gaseous B(O)H⁺, doublet, cation of: hydridooxoboron by ωB97X-D3(BJ) → zero-point energy 0.355 eV